Simulation summary

Calculations on substitutional cobalt on the manganese site in manganese gallium germanide (MnGaGe) (P4/nmm, no. 129) (site fraction 1/8) with hybrid DFT (HSE06) yield a N(E) within ~0.4 eV of E_F of 0.262 states/eV per atom, a spin polarization near the Fermi level of -14.39 %, a total magnetic moment per cell of 26.24 Bohr magnetons and a maximum spin magnetic moment on a single atom of 3.848 Bohr magnetons.
Calculations on a neutral iridium monovacancy in Ti-Fe-Ir compound Ti2FeIr (Fm-3m, no. 225) (calculated in a cell of 32 atoms) with DFT (r2SCAN) (remark: doubtful) yield a N(E) within ~0.4 eV of E_F of 0.534 states/eV per atom, a spin polarization near the Fermi level of 33.08 %, a total magnetic moment per cell of 4.25 Bohr magnetons and a maximum spin magnetic moment on a single atom of 2.005 Bohr magnetons.
Calculations on magnesium lanthanum indium silicide (Mg2LaInSi) (I4mm, no. 107) with vdW-DF-cx yield a N(E) within ~0.4 eV of E_F of 0.487 states/eV per atom.
Calculations on the La-Pd-Sn compound La4Pd2Sn5 (C2/m, no. 12) with BEEF-vdW yield a N(E) within ~0.4 eV of E_F of 0.562 states/eV per atom.
With WC, we obtain for a neutral phosphorus-on-copper antisite defect (next to 12 Cu) in copper phosphide (Cu7P) (Fm-3m, no. 225) (calculated in a cell of 32 atoms) a N(E) within ~0.4 eV of E_F of 0.279 states/eV per atom.
Calculations on ordered W0.75Mo0.25 (Fm-3m, no. 225) with hybrid DFT (HSE06) (remark: doubtful) yield a N(E) within ~0.4 eV of E_F of 0.383 states/eV per atom.
With DFT (PBEsol), we obtain for substitutional tungsten on the platinum site in fluorite-type PtSn2 (site fraction 1/8) a N(E) within ~0.4 eV of E_F of 0.429 states/eV per atom.
With DFT (LDA), we obtain for magnesium niobium carbide (MgNb2C) (Cm, no. 8) (remark: doubtful: the average over energy may be far from the value at the Fermi level itself, and can even change the other way) a N(E) within ~0.4 eV of E_F of 0.635 states/eV per atom.
Calculations on a neutral tantalum monovacancy (site 1 of 4) in tantalum molybdenum nitride (Ta5MoN6) (P-6, no. 174) (calculated in a cell of 36 atoms) with HISS yield a N(E) within ~0.4 eV of E_F of 0.150 states/eV per atom.
Calculations on tantalum molybdenum carbide (TaMoC2) (P-6, no. 174) with hybrid DFT (HSE06) yield a N(E) within ~0.4 eV of E_F of 0.230 states/eV per atom.
Calculations on a neutral copper monovacancy in yttrium nickel copper phosphide (Y2Ni4CuP3) (P-4m2, no. 115) (calculated in a cell of 40 atoms) with DFT (r2SCAN) yield a N(E) within ~0.4 eV of E_F of 0.493 states/eV per atom.
Calculations on Ni3Sn-type Ti3In with DFT (r2SCAN) yield a N(E) within ~0.4 eV of E_F of 1.127 states/eV per atom.